DFT results

O interstitial in low-density amorphous InGaZnO4 (4.75 g/cm³), charge -2, as an oxide ion, with O bonded to Zn at 2.07 Å, In at 2.09 Å, In at 2.19 Å | DFT (r2SCAN) (remark: a learned potential made the glass) | highest harmonic vibrational frequency of the defect atoms (host fixed): 501 cm⁻¹ | atoms-in-molecules (AIM) charge on that oxygen atom: -1.28 e